Crystal; System; Theory; Remark; Infrared intensity (per cell, field normal to the surface) [km/mol]
Si(100)-(2×1) with coadsorbed NH2 and H (one pair per dimer, all NH2 along one edge of the dimer row); "band of the Si-N stretch of NH2 bonded to Si (mixed with the motion of the slab's own bonds; 2 modes per cell) at the reacting site before the step N-H* + HfCl4 → N-HfCl3* + HCl, supercell cross-section 1.2 nm²"; PBEsol; not checked against measurements; 20